First-principles data

optB88-vdW//r2SCAN+rVV10 predicts that the reaction Mo(NtBu)2(NMe2)2 → Mo(NtBu)2(NMe2)* + NMe2* (Mo(NtBu)2(NMe2)2 = bis(tert-butylimido)bis(dimethylamido)molybdenum) at a full inhibitor layer of 3-hexyne (bound by hexyne → C6H9* + ½ H2; 2.8 per nm²), less one molecule per cell, on bare TiN(100) slab (1.78 nm² periodic slab model) (remark: not checked against measurements; from a constrained structure, not a true saddle) has a transition-state energy referenced to the reactants at infinite separation of 0.26 eV, an energy barrier with respect to the adsorbed state of 1.58 eV and a TS energy on the inhibited surface relative to that on the uninhibited surface, each at its best site of 2.88 eV.
LAK ΔSCF on r2SCAN geometries predicts that a Hf atom (bonded to 6 O at 1.98 to 2.21 Å; 2.1 Å from the defect's centre; 5.4 Å into the amorphous HfO2 from the electrode's outer plane) at an O vacancy (4.2 Å into the amorphous HfO2 from the electrode's outer plane) in a stack of metal-insulator-metal stack (amorphous HfO2, TiN(001) electrodes, O excess of 5.2 atoms/nm²) (remark: atoms' shifts narrowly missed their lab check; one small model of the interface; the stack has a lower, rebuilt form; includes a wider rearrangement of the stack; the frozen core made Hf's shifts 21% too large in test molecules) has a defect-induced shift in the Hf 4f binding energy of the same atom of 0.29 eV.
optB88-vdW//r2SCAN+rVV10 gives the reaction SiMe(NMe2)3 → C7H20N3Si* + H* (by C-H scission; SiMe(NMe2)3 = tris(dimethylamino)(methyl)silane) on clean (110) surface of molybdenum (1.12 nm² periodic slab model) (remark: r2SCAN+rVV10 missed its lab check on barriers) an energy barrier with respect to the adsorbed state of 0.43 eV and a transition-state energy referenced to the reactants at infinite separation of -1.03 eV.
HSE06 on r2SCAN+rVV10 geometries gives a parallel PtS2 homobilayer with the stacking sequence AbC BcA (stacking listed bottom to top, anions in uppercase) (remark: not checked against measurements) a highest valence-band energy minus the top-side vacuum energy, at 0.27 of the way from the Γ point to the K point of -6.586 eV, a layer-resolved VBM weight (layer 1, numbered bottom to top) of 50 %, a layer-resolved VBM weight (layer 2, numbered bottom to top) of 50 %, a CBM energy vs. the upper vacuum level (at 0.50 of Γ→M) of -4.518 eV, a share of the CBM partial charge density in layer 1 from the bottom of 50 % and a share of the CBM partial charge density in layer 2 from the bottom of 50 %.
LAK on r2SCAN geometries predicts that a Ga atom (bonded to 5 O; 3.81 Å from the defect) at interstitial H (charge -1; as a hydroxyl; nearest metals Ga at 2.4 Å, Ga at 2.4 Å, Zn at 2.9 Å, Ga at 2.9 Å and Ga at 3.3 Å) in amorphous oxide of Ga and Zn in the atomic ratio 5:1 (remark: such values missed their lab check; a learned potential made the glass; metals trap two of the electrons, and in HSE06 such forms are almost never as stable as charge +1) has a ⁷¹Ga C_Q of 17.6 MHz.
ωB97M-V without VV10//ωB97X-D3(BJ) gives gaseous CMe (name: methylcarbon) (remark: not checked against measurements) an orientationally averaged static electronic polarizability of 4.12 Å^3.
ωB97M-V/SMD//B3LYP-D4 with 12 explicit outer waters predicts that the reduction [SbCl(OH)5]⁻ + 2 H⁺ + 2 e⁻ → [SbCl(OH)3]⁻ + 2 H2O in aqueous solution (remark: the method's mean absolute error on like measurements is 0.19 V) has a standard reduction potential vs. SHE of 0.59 V.
PBE0-D3(BJ)//ωB97X-D3(BJ) gives the Br-loss channel forming ReBr2⁻ in DEA to gaseous ReBr3 (remark: not checked against measurements) a thermodynamic threshold energy at 0 K of 0.69 eV.
r2SCAN+rVV10//rev-vdW-DF2 gives the reaction Ru(tmm)(CO)3* → Ru(CO)3* + tmm* on Ru(0001) precovered with 5.0 O per nm² (1.59 nm² cell, tmm: trimethylenemethane) (remark: the same calculation in rev-vdW-DF2 missed its lab check on clean surfaces' barriers; DFT didn't follow the whole path; the clean surface's value is doubtful; it binds differently on the clean surface) a ΔΔE_TS (covered − clean, each vs. gas phase) of 1.09 eV.
rev-vdW-DF2//r2SCAN+rVV10 gives the reaction Hf(acac)* + 3 F* → Hf vacancy + HfF3(acac)(g) at a top Hf atom (originally bonded to 5 F and 1 O) on amorphous HfO2 with 6.7 F per nm² (1.19 nm² cell) (remark: not checked against measurements; a state may be metastable; one patch of a glass that a learned potential made; the surface is metastable, as it has a lower form) an E_des(etch product) of 3.56 eV.
r2SCAN gives the Shockley partial of 90° character in aluminum arsenide (space group F-43m, #216) (Burgers vector 1/6⟨112⟩, line along ⟨110⟩, glide plane (111), core structure: glide set, with the single-period reconstruction, dipole array with cores 20 Å apart) (remark: this method missed its lab check; the cell has little or no gap, so it may not be converged) a ΔE_core per unit dislocation length, referenced to the structure most stable in r2SCAN, averaged over the Al-core and As-core dislocations of 0.035 eV/Å.
rev-vdW-DF2 predicts that solid Nb(acac)(OMe)3Cl (crystal type: molecular, space group: Pbca, formula units per cell: 8) (remark: this method missed its lab check on differences between like compounds; this functional's sublimation energies depend on the pseudopotentials) has an electronic energy change on sublimation (no vibrational terms) of 124.9 kJ mol⁻¹, a heat of sublimation at 298 K (approximated as static energy − 2RT) of 119.9 kJ mol⁻¹, a negative of the intermolecular lattice energy of 134.8 kJ mol⁻¹ and a monomer relaxation energy E(optimized) − E(crystal geometry) of -9.9 kJ mol⁻¹.